Relaxed structures from a DFT study of Ru substituting for Ni at the Σ5 (210)[001] symmetric tilt grain boundary in fluorite NiSi2

They can include metastable forms and reference structures, such as a clean host or a free molecule. Learned potentials proposed many of the starting structures, and made any amorphous part.

A periodic cell (Ni83RuSi168), relaxed in r2SCAN with the first 42 atoms held:
252
Lattice="10.7722 0 0 5.3861 12.0437 0 0 0 25.7388" pbc="T T T"
Si 12.147 4.046 0.102
Si 4.014 4.057 0.12
Ni 2.696 5.966 0.09
Si 9.455 10.068 0.102
Si 12.093 10.079 0.12
Ni 10.775 11.988 0.09
Si 9.263 4.115 0.163
Si 6.57 10.136 0.163
Si 6.797 3.93 0.279
Si 14.876 9.952 0.279
Ni 10.621 0.058 0.409
Ni 7.928 6.08 0.409
Si 1.195 1.73 1.262
Si 4.316 1.717 1.298
Si 9.155 1.817 1.287
Si 12.395 7.739 1.298
Si 6.462 7.84 1.287
Si 9.274 7.751 1.262
Ni 6.696 1.787 1.36
Ni 4.003 7.809 1.36
Ni 10.716 3.628 1.915
Ni 8.023 9.65 1.915
Ni 5.268 3.761 1.99
Ni 13.347 9.783 1.99
Si 3.988 5.501 23.761
Si 6.817 5.533 23.784
Si 9.336 5.643 23.813
Si 12.13 5.596 23.805
Si 12.068 11.523 23.761
Si 9.437 11.618 23.805
Si 14.896 11.555 23.784
Si 6.643 11.665 23.813
Ni 5.478 3.757 24.126
Ni 10.667 3.772 24.136
Ni 7.974 9.794 24.136
Ni 13.557 9.779 24.126
Si 9.615 1.795 24.716
Si 6.922 7.817 24.716
Si 6.573 1.77 24.83
Si 3.88 7.792 24.83
Si 2.765 2.062 25.245
Si 10.844 8.084 25.245
Si 12.138 5.444 2.304
Si 3.983 5.64 2.289
Si 9.444 11.466 2.304
Si 12.061 11.662 2.286
Si 6.719 5.473 2.422
Si 9.37 5.47 2.358
Si 6.677 11.494 2.357
Si 14.798 11.495 2.42
Ni 2.699 1.208 3.013
Ni 10.777 7.229 3.013
Ni 8.148 1.215 3.218
Ni 5.457 7.238 3.221
Si 6.712 2.99 3.596
Si 12.111 3.007 3.644
Si 9.418 9.029 3.645
Si 14.793 9.014 3.593
Si 4.008 3.027 3.692
Si 9.449 3.014 3.731
Si 6.756 9.038 3.733
Si 12.084 9.049 3.686
Ni 2.654 4.865 4.144
Ni 10.734 10.888 4.138
Ni 8.098 4.834 4.194
Ni 5.405 10.861 4.194
Si 1.381 0.584 4.833
Si 4.022 0.604 4.829
Si 9.455 6.604 4.831
Si 12.099 6.626 4.828
Si 6.725 0.579 4.872
Si 9.457 0.575 4.899
Si 4.032 6.599 4.873
Si 6.77 6.595 4.899
Ni 5.374 2.378 5.485
Ni 10.828 2.376 5.494
Ni 8.139 8.4 5.495
Ni 13.451 8.403 5.479
Si 4.027 4.214 5.984
Si 6.74 4.18 5.995
Si 9.444 4.193 6.005
Si 12.14 4.218 5.995
Si 6.755 10.218 6.003
Si 9.453 10.241 5.994
Si 12.101 10.238 5.979
Si 14.816 10.207 5.988
Ni 10.78 5.984 6.632
Ni 8.098 12.007 6.638
Ni 5.392 5.958 6.667
Ni 13.46 11.984 6.67
Si 9.44 1.732 7.243
Si 6.752 7.748 7.245
Si 6.728 1.748 7.281
Si 1.376 1.751 7.258
Si 4.056 1.76 7.288
Si 4.044 7.764 7.261
Si 9.449 7.771 7.266
Si 12.127 7.78 7.272
Ni 5.409 9.585 7.747
Ni 2.703 3.592 7.758
Ni 8.101 3.565 7.761
Ni 10.782 9.617 7.763
Si 9.445 5.354 8.431
Si 12.121 5.367 8.424
Si 6.755 11.372 8.424
Si 9.424 11.386 8.441
Si 4.07 5.334 8.482
Si 6.73 5.316 8.477
Si 14.816 11.348 8.456
Si 12.147 11.368 8.492
Ni 10.788 1.1 9.018
Ni 8.089 7.11 9.036
Ni 13.477 7.122 9.047
Ni 5.392 1.109 9.085
Si 9.457 2.921 9.538
Si 1.343 2.962 9.549
Si 6.75 8.921 9.539
Si 6.772 2.923 9.649
Si 4.022 2.957 9.628
Si 4.048 8.959 9.6
Si 9.417 8.974 9.561
Si 12.15 9 9.597
Ni 5.402 4.691 10.248
Ni 10.785 4.751 10.228
Ni 8.071 10.752 10.248
Ni 13.508 10.749 10.252
Si 6.72 0.42 10.936
Si 9.534 0.366 10.94
Si 1.262 0.474 10.909
Si 4.084 0.501 10.896
Si 4.019 6.427 10.916
Si 6.796 6.413 10.942
Si 12.169 6.541 10.872
Si 9.382 6.556 10.906
Ni 5.42 8.265 11.226
Ni 10.75 8.328 11.224
Ni 2.595 2.248 11.257
Ni 8.2 2.226 11.267
Si 9.253 4.22 11.837
Si 6.495 10.204 11.819
Si 9.598 10.257 11.95
Si 12.256 4.243 11.959
Si 5.288 3.931 12.356
Si 13.372 9.975 12.359
Ni 13.454 6.076 12.938
Ni 5.392 0.039 12.969
Si 4.065 1.942 12.988
Si 9.618 1.914 13.028
Si 6.707 1.978 12.965
Si 4.004 7.993 12.975
Si 6.706 7.981 13.039
Si 12.147 7.978 12.997
Si 1.277 2.066 13.143
Ru 8.192 6.121 13.116
Si 9.544 8.117 13.154
Ni 5.592 11.888 13.284
Si 6.867 4.295 14.115
Si 7.04 10.165 14.143
Si 14.926 10.31 14.143
Si 9.685 4.236 14.157
Ni 12.155 4.237 14.224
Si 3.76 4.301 14.16
Ni 9.453 10.213 14.212
Si 11.864 10.33 14.187
Ni 8.152 2.396 14.771
Ni 5.369 8.423 14.832
Ni 2.808 2.247 14.85
Ni 10.953 8.297 14.904
Si 4.097 0.361 15.152
Si 9.5 0.55 15.216
Si 6.715 0.594 15.171
Si 12.19 6.391 15.177
Si 4.009 6.58 15.194
Si 6.773 6.598 15.241
Si 1.362 0.533 15.292
Si 9.449 6.595 15.3
Ni 5.379 4.803 15.881
Ni 13.456 10.87 15.898
Ni 10.71 4.803 16.091
Ni 8.009 10.81 16.085
Si 1.372 3.024 16.465
Si 6.745 3.01 16.502
Si 9.454 9.041 16.474
Si 14.793 9.056 16.55
Si 4.063 2.993 16.556
Si 9.407 3.006 16.598
Si 6.698 9.019 16.609
Si 12.179 9.035 16.599
Ni 5.415 1.155 17.002
Ni 13.507 7.172 17.04
Ni 10.759 1.183 17.067
Ni 8.06 7.208 17.08
Si 4.064 5.41 17.705
Si 6.7 5.436 17.696
Si 12.13 11.449 17.709
Si 9.434 11.459 17.742
Si 14.782 11.468 17.711
Si 9.393 5.445 17.769
Si 12.123 5.439 17.753
Si 6.701 11.462 17.769
Ni 2.706 3.639 18.356
Ni 8.018 3.641 18.36
Ni 5.326 9.669 18.381
Ni 10.788 9.664 18.367
Si 1.341 1.838 18.863
Si 4.056 1.804 18.852
Si 6.701 1.801 18.862
Si 9.404 1.824 18.874
Si 4.021 7.818 18.882
Si 6.712 7.845 18.883
Si 12.131 7.823 18.87
Si 9.418 7.861 18.871
Ni 8.059 0.035 19.511
Ni 2.697 0.057 19.537
Ni 5.375 6.05 19.512
Ni 10.77 6.078 19.547
Si 6.708 4.264 20.136
Si 9.408 4.287 20.114
Si 12.119 4.27 20.145
Si 6.72 10.312 20.121
Si 14.78 10.292 20.145
Si 4.023 4.254 20.159
Si 9.426 10.292 20.15
Si 12.104 10.278 20.169
Ni 5.373 2.42 20.639
Ni 10.747 2.453 20.624
Ni 13.453 8.443 20.648
Ni 8.055 8.477 20.633
Si 6.726 0.646 21.311
Si 1.349 0.702 21.332
Si 9.402 0.664 21.299
Si 4.035 6.664 21.309
Si 6.713 6.682 21.3
Si 9.425 6.722 21.337
Si 4.006 0.676 21.367
Si 12.086 6.697 21.37
Ni 2.678 4.903 21.948
Ni 8.073 4.923 21.903
Ni 5.379 10.951 21.903
Ni 10.757 10.926 21.952
Si 6.742 3.056 22.425
Si 9.398 3.097 22.41
Si 6.702 9.121 22.412
Si 14.826 9.079 22.429
Si 4.042 3.05 22.508
Si 12.078 3.087 22.507
Si 9.386 9.11 22.51
Si 12.119 9.073 22.513
Ni 2.654 1.31 23.134
Ni 8.07 1.269 23.111
Ni 5.378 7.29 23.11
Ni 10.734 7.332 23.136

A periodic cell (Ni83RuSi168), relaxed in r2SCAN with the first 42 atoms held:
252
Lattice="10.7722 0 0 5.3861 12.0437 0 0 0 25.7388" pbc="T T T"
Si 12.147 4.046 0.102
Si 4.014 4.057 0.12
Ni 2.696 5.966 0.09
Si 9.455 10.068 0.102
Si 12.093 10.079 0.12
Ni 10.775 11.988 0.09
Si 9.263 4.115 0.163
Si 6.57 10.136 0.163
Si 6.797 3.93 0.279
Si 14.876 9.952 0.279
Ni 10.621 0.058 0.409
Ni 7.928 6.08 0.409
Si 1.195 1.73 1.262
Si 4.316 1.717 1.298
Si 9.155 1.817 1.287
Si 12.395 7.739 1.298
Si 6.462 7.84 1.287
Si 9.274 7.751 1.262
Ni 6.696 1.787 1.36
Ni 4.003 7.809 1.36
Ni 10.716 3.628 1.915
Ni 8.023 9.65 1.915
Ni 5.268 3.761 1.99
Ni 13.347 9.783 1.99
Si 3.988 5.501 23.761
Si 6.817 5.533 23.784
Si 9.336 5.643 23.813
Si 12.13 5.596 23.805
Si 12.068 11.523 23.761
Si 9.437 11.618 23.805
Si 14.896 11.555 23.784
Si 6.643 11.665 23.813
Ni 5.478 3.757 24.126
Ni 10.667 3.772 24.136
Ni 7.974 9.794 24.136
Ni 13.557 9.779 24.126
Si 9.615 1.795 24.716
Si 6.922 7.817 24.716
Si 6.573 1.77 24.83
Si 3.88 7.792 24.83
Si 2.765 2.062 25.245
Si 10.844 8.084 25.245
Si 12.138 5.444 2.305
Si 3.983 5.641 2.288
Si 9.445 11.467 2.303
Si 12.062 11.663 2.289
Si 6.72 5.473 2.422
Si 9.371 5.472 2.357
Si 6.679 11.495 2.356
Si 14.798 11.496 2.422
Ni 2.7 1.21 3.011
Ni 10.778 7.231 3.014
Ni 8.149 1.219 3.22
Ni 5.458 7.239 3.22
Si 6.713 2.995 3.597
Si 12.114 3.01 3.643
Si 9.42 9.032 3.643
Si 14.795 9.017 3.593
Si 4.008 3.03 3.691
Si 9.452 3.018 3.734
Si 6.757 9.04 3.732
Si 12.085 9.053 3.688
Ni 2.656 4.868 4.14
Ni 10.733 10.891 4.141
Ni 8.102 4.841 4.198
Ni 5.409 10.864 4.195
Si 1.385 0.588 4.831
Si 4.023 0.61 4.827
Si 9.462 6.61 4.835
Si 12.106 6.631 4.83
Si 6.725 0.583 4.873
Si 9.464 0.58 4.899
Si 4.031 6.604 4.873
Si 6.77 6.601 4.899
Ni 5.372 2.385 5.484
Ni 10.838 2.38 5.495
Ni 8.14 8.406 5.498
Ni 13.455 8.411 5.473
Si 4.023 4.221 5.986
Si 6.739 4.188 5.992
Si 9.458 4.202 6.003
Si 12.15 4.224 5.998
Si 6.76 10.227 6.003
Si 9.454 10.249 5.995
Si 12.105 10.241 5.981
Si 14.82 10.209 5.991
Ni 10.8 5.993 6.637
Ni 8.101 12.019 6.637
Ni 5.383 5.968 6.667
Ni 13.466 11.989 6.665
Si 9.445 1.734 7.241
Si 6.746 7.757 7.241
Si 1.379 1.763 7.267
Si 4.06 1.776 7.292
Si 6.737 1.754 7.27
Si 4.04 7.78 7.265
Si 9.465 7.779 7.258
Si 12.142 7.795 7.28
Ni 8.11 3.566 7.743
Ni 2.706 3.61 7.776
Ni 5.412 9.595 7.751
Ni 10.79 9.626 7.766
Si 6.741 5.32 8.448
Si 9.455 5.356 8.417
Si 6.756 11.39 8.42
Si 9.442 11.409 8.431
Si 4.075 5.354 8.505
Si 12.128 5.386 8.451
Si 14.811 11.348 8.459
Si 12.155 11.37 8.491
Ni 10.78 1.105 9.026
Ni 8.098 7.114 9.011
Ni 5.412 1.126 9.075
Ni 13.485 7.151 9.058
Si 9.451 2.927 9.536
Si 6.789 8.96 9.515
Si 9.412 8.994 9.54
Si 6.789 2.935 9.629
Si 1.341 2.97 9.562
Si 4.042 2.972 9.642
Si 4.081 8.958 9.645
Si 12.123 8.987 9.643
Ni 5.447 4.708 10.246
Ni 10.77 4.75 10.236
Ni 8.098 10.793 10.224
Ni 13.502 10.741 10.256
Si 6.725 0.429 10.93
Si 9.515 0.379 10.932
Si 1.253 0.483 10.909
Si 4.105 0.516 10.887
Si 6.826 6.409 10.917
Si 4.064 6.481 10.908
Si 9.35 6.514 10.902
Si 12.166 6.557 10.885
Ni 5.541 8.297 11.239
Ni 10.663 8.302 11.247
Ni 2.605 2.236 11.252
Ni 8.193 2.247 11.271
Si 6.576 10.255 11.843
Si 9.24 4.233 11.858
Si 12.262 4.225 11.96
Si 9.564 10.274 11.958
Si 5.288 3.961 12.356
Si 13.381 10.005 12.373
Si 4.074 8.071 12.931
Ni 5.382 0.053 12.965
Si 9.582 1.896 13.041
Si 4.071 1.966 12.988
Si 6.704 1.965 12.967
Ru 2.74 6.078 12.982
Si 6.886 7.929 13.038
Si 12.115 8.014 12.984
Si 1.294 2.064 13.149
Si 9.376 8.102 13.149
Ni 8.219 5.973 13.296
Ni 5.538 11.988 13.288
Si 6.852 4.293 14.121
Si 14.951 10.32 14.134
Si 3.793 4.239 14.219
Si 9.672 4.196 14.177
Si 7.006 10.224 14.163
Ni 9.453 10.254 14.225
Si 11.842 10.316 14.177
Ni 12.1 4.156 14.258
Ni 8.124 2.395 14.787
Ni 5.459 8.445 14.795
Ni 2.816 2.228 14.867
Ni 10.873 8.287 14.872
Si 4.1 0.365 15.166
Si 9.474 0.548 15.241
Si 6.713 0.572 15.179
Si 12.166 6.403 15.16
Si 4.024 6.616 15.157
Si 6.769 6.572 15.235
Si 1.359 0.529 15.305
Si 9.434 6.569 15.303
Ni 5.381 4.804 15.897
Ni 13.456 10.828 15.888
Ni 10.684 4.806 16.107
Ni 8.016 10.818 16.102
Si 1.354 3.021 16.46
Si 6.74 3.01 16.528
Si 4.041 9.022 16.513
Si 9.436 9.039 16.481
Si 4.069 2.984 16.571
Si 9.391 3 16.613
Si 6.713 9.024 16.617
Si 12.154 8.998 16.562
Ni 5.426 1.151 17.017
Ni 13.504 7.168 17.028
Ni 10.747 1.176 17.07
Ni 8.046 7.191 17.079
Si 4.052 5.411 17.7
Si 6.697 5.421 17.715
Si 12.125 5.438 17.741
Si 12.134 11.428 17.706
Si 14.773 11.449 17.709
Si 9.38 5.439 17.786
Si 6.695 11.459 17.776
Si 9.438 11.458 17.75
Ni 2.701 3.633 18.351
Ni 8.018 3.628 18.385
Ni 5.321 9.657 18.374
Ni 10.784 9.652 18.36
Si 1.336 1.831 18.864
Si 4.053 1.799 18.86
Si 6.702 1.791 18.875
Si 9.401 1.812 18.884
Si 4.01 7.814 18.876
Si 6.7 7.837 18.882
Si 12.137 7.82 18.86
Si 9.417 7.852 18.868
Ni 8.057 0.023 19.514
Ni 2.693 0.052 19.541
Ni 5.365 6.045 19.515
Ni 10.774 6.077 19.544
Si 6.7 4.26 20.143
Si 9.412 4.284 20.122
Si 12.118 4.266 20.146
Si 6.716 10.306 20.119
Si 9.425 10.288 20.148
Si 14.78 10.283 20.142
Si 4.017 4.249 20.16
Si 12.099 10.268 20.164
Ni 5.367 2.416 20.645
Ni 10.748 2.448 20.628
Ni 13.451 8.439 20.648
Ni 8.052 8.472 20.626
Si 6.724 0.641 21.311
Si 1.349 0.698 21.336
Si 9.401 0.659 21.299
Si 4.031 6.662 21.311
Si 6.709 6.68 21.299
Si 9.426 6.721 21.336
Si 4.003 0.671 21.371
Si 12.085 6.694 21.37
Ni 8.072 4.923 21.903
Ni 5.379 10.946 21.902
Ni 2.675 4.9 21.951
Ni 10.754 10.923 21.951
Si 6.742 3.054 22.427
Si 9.397 3.095 22.411
Si 6.703 9.119 22.412
Si 14.823 9.077 22.428
Si 4.04 3.049 22.512
Si 12.077 3.084 22.509
Si 9.385 9.107 22.509
Si 12.12 9.071 22.512
Ni 2.653 1.309 23.137
Ni 8.07 1.268 23.111
Ni 5.378 7.289 23.111
Ni 10.732 7.331 23.136

A periodic cell (Ni83RuSi168), relaxed in r2SCAN with the first 42 atoms held:
252
Lattice="10.7722 0 0 5.3861 12.0437 0 0 0 25.7388" pbc="T T T"
Si 12.147 4.046 0.102
Si 4.014 4.057 0.12
Ni 2.696 5.966 0.09
Si 9.455 10.068 0.102
Si 12.093 10.079 0.12
Ni 10.775 11.988 0.09
Si 9.263 4.115 0.163
Si 6.57 10.136 0.163
Si 6.797 3.93 0.279
Si 14.876 9.952 0.279
Ni 10.621 0.058 0.409
Ni 7.928 6.08 0.409
Si 1.195 1.73 1.262
Si 4.316 1.717 1.298
Si 9.155 1.817 1.287
Si 12.395 7.739 1.298
Si 6.462 7.84 1.287
Si 9.274 7.751 1.262
Ni 6.696 1.787 1.36
Ni 4.003 7.809 1.36
Ni 10.716 3.628 1.915
Ni 8.023 9.65 1.915
Ni 5.268 3.761 1.99
Ni 13.347 9.783 1.99
Si 3.988 5.501 23.761
Si 6.817 5.533 23.784
Si 9.336 5.643 23.813
Si 12.13 5.596 23.805
Si 12.068 11.523 23.761
Si 9.437 11.618 23.805
Si 14.896 11.555 23.784
Si 6.643 11.665 23.813
Ni 5.478 3.757 24.126
Ni 10.667 3.772 24.136
Ni 7.974 9.794 24.136
Ni 13.557 9.779 24.126
Si 9.615 1.795 24.716
Si 6.922 7.817 24.716
Si 6.573 1.77 24.83
Si 3.88 7.792 24.83
Si 2.765 2.062 25.245
Si 10.844 8.084 25.245
Si 12.138 5.443 2.307
Si 3.985 5.641 2.289
Si 9.445 11.466 2.306
Si 12.063 11.664 2.29
Si 6.718 5.474 2.422
Si 9.372 5.472 2.359
Si 6.675 11.493 2.356
Si 14.801 11.495 2.421
Ni 2.692 1.205 3.009
Ni 10.78 7.235 2.989
Ni 8.157 1.216 3.22
Ni 5.457 7.24 3.224
Si 6.718 2.991 3.59
Si 9.42 9.026 3.642
Si 14.794 9.017 3.597
Si 4 3.024 3.682
Si 9.453 3.017 3.74
Si 12.11 3.009 3.651
Si 6.756 9.041 3.734
Si 12.086 9.047 3.688
Ni 2.656 4.867 4.145
Ni 10.733 10.882 4.143
Ni 8.101 4.84 4.198
Ni 5.406 10.864 4.198
Si 1.381 0.59 4.839
Si 4.016 0.6 4.823
Si 9.462 6.617 4.807
Si 12.103 6.638 4.803
Si 6.729 0.573 4.868
Si 9.462 0.582 4.908
Si 4.031 6.602 4.877
Si 6.772 6.6 4.904
Ni 5.372 2.364 5.452
Ni 10.834 2.384 5.51
Ni 8.141 8.404 5.499
Ni 13.453 8.405 5.484
Si 4.044 4.209 5.966
Si 6.721 4.175 5.974
Si 9.448 4.204 6.018
Si 12.153 4.226 6.012
Si 6.763 10.228 6.004
Si 9.454 10.243 6.002
Si 12.103 10.237 5.987
Si 14.812 10.213 5.991
Ni 10.794 6.01 6.583
Ni 8.102 12.02 6.64
Ni 5.388 5.962 6.67
Ni 13.458 11.991 6.67
Si 6.734 7.769 7.238
Si 6.712 1.743 7.262
Si 9.438 1.741 7.258
Si 1.379 1.765 7.282
Si 4.078 1.76 7.278
Si 4.056 7.785 7.266
Si 9.459 7.773 7.269
Si 12.138 7.781 7.292
Ni 2.755 3.587 7.744
Ni 8.058 3.552 7.726
Ni 5.41 9.608 7.737
Ni 10.788 9.622 7.774
Si 9.41 5.38 8.362
Si 12.164 5.394 8.379
Si 6.762 11.378 8.423
Si 9.43 11.4 8.441
Si 6.741 5.329 8.469
Si 4.072 5.351 8.502
Si 14.803 11.338 8.46
Si 12.155 11.368 8.502
Ni 10.777 1.07 9.029
Ni 8.058 7.159 9.02
Ni 5.403 1.117 9.083
Ni 13.521 7.172 9.07
Si 9.406 2.89 9.542
Si 6.746 8.97 9.532
Si 1.385 2.936 9.551
Si 6.774 2.94 9.633
Si 4.039 2.978 9.639
Si 4.102 8.976 9.633
Si 9.421 8.984 9.566
Si 12.123 8.985 9.636
Ru 10.77 4.771 10.223
Ni 8.086 10.778 10.242
Ni 5.43 4.721 10.269
Ni 13.501 10.73 10.268
Si 9.502 0.399 10.931
Si 1.264 0.506 10.912
Si 4.11 0.5 10.907
Si 4.027 6.446 10.948
Si 9.321 6.572 10.944
Si 12.206 6.589 10.907
Si 6.701 0.394 10.956
Si 6.842 6.399 10.957
Ni 2.649 2.234 11.278
Ni 8.126 2.211 11.288
Ni 5.504 8.271 11.271
Ni 10.696 8.34 11.277
Si 9.159 4.203 11.867
Si 6.548 10.262 11.856
Si 12.334 4.245 11.982
Si 9.571 10.284 11.975
Si 5.306 3.945 12.377
Si 13.376 9.974 12.374
Ni 5.381 0.035 13.014
Si 4.079 1.947 13.015
Si 9.56 1.924 13.034
Si 6.683 1.958 12.997
Ni 2.739 6.073 13.018
Si 6.889 7.933 13.048
Si 4.028 8.007 12.977
Si 12.165 7.964 12.998
Si 9.355 8.083 13.142
Si 1.304 2.091 13.152
Ni 8.2 5.946 13.298
Ni 5.521 12.022 13.274
Si 6.865 4.277 14.147
Si 14.959 10.324 14.127
Si 9.692 4.192 14.168
Si 3.775 4.283 14.187
Si 6.989 10.234 14.163
Ni 9.456 10.232 14.243
Si 11.844 10.305 14.18
Ni 12.162 4.218 14.25
Ni 8.12 2.385 14.805
Ni 5.441 8.43 14.795
Ni 2.817 2.245 14.877
Ni 10.889 8.259 14.853
Si 4.096 0.367 15.177
Si 6.709 0.564 15.192
Si 9.472 0.551 15.232
Si 12.177 6.387 15.17
Si 4.021 6.598 15.176
Si 6.78 6.568 15.234
Si 1.356 0.545 15.297
Si 9.431 6.559 15.304
Ni 5.375 4.81 15.899
Ni 13.457 10.826 15.89
Ni 10.697 4.796 16.104
Ni 8.004 10.819 16.095
Si 1.364 3.022 16.474
Si 6.732 3.008 16.531
Si 4.044 9.031 16.524
Si 9.443 9.037 16.463
Si 4.072 2.987 16.575
Si 9.397 2.998 16.61
Si 6.704 9.024 16.616
Si 12.147 9.002 16.559
Ni 5.421 1.148 17.028
Ni 13.503 7.17 17.019
Ni 10.747 1.173 17.07
Ni 8.053 7.198 17.076
Si 4.053 5.41 17.71
Si 6.696 5.429 17.713
Si 12.135 11.429 17.706
Si 14.773 11.45 17.709
Si 9.429 11.456 17.749
Si 9.387 5.441 17.781
Si 12.124 5.437 17.751
Si 6.694 11.459 17.777
Ni 2.702 3.634 18.362
Ni 8.018 3.636 18.378
Ni 5.323 9.659 18.381
Ni 10.782 9.653 18.352
Si 1.336 1.831 18.867
Si 4.053 1.799 18.864
Si 6.704 1.794 18.877
Si 9.4 1.815 18.881
Si 4.01 7.816 18.873
Si 6.705 7.839 18.883
Si 12.134 7.821 18.858
Si 9.416 7.854 18.869
Ni 8.059 0.025 19.515
Ni 2.693 0.053 19.544
Ni 5.366 6.048 19.516
Ni 10.774 6.077 19.546
Si 6.702 4.263 20.143
Si 9.411 4.286 20.121
Si 6.715 10.308 20.122
Si 9.425 10.288 20.146
Si 14.781 10.285 20.144
Si 4.02 4.25 20.165
Si 12.117 4.267 20.15
Si 12.097 10.271 20.16
Ni 5.371 2.418 20.647
Ni 10.746 2.449 20.629
Ni 13.449 8.44 20.645
Ni 8.053 8.473 20.629
Si 6.726 0.641 21.311
Si 1.348 0.698 21.337
Si 9.401 0.659 21.3
Si 4.031 6.664 21.312
Si 6.708 6.682 21.301
Si 9.427 6.722 21.336
Si 4.004 0.673 21.37
Si 12.084 6.696 21.371
Ni 8.072 4.925 21.902
Ni 5.379 10.946 21.905
Ni 10.755 10.922 21.95
Ni 2.676 4.902 21.951
Si 6.743 3.056 22.428
Si 9.396 3.096 22.411
Si 6.703 9.119 22.412
Si 14.822 9.077 22.427
Si 4.04 3.05 22.512
Si 12.078 3.085 22.509
Si 9.385 9.107 22.51
Si 12.119 9.071 22.512
Ni 2.654 1.309 23.136
Ni 8.07 1.268 23.112
Ni 5.377 7.29 23.112
Ni 10.732 7.332 23.137
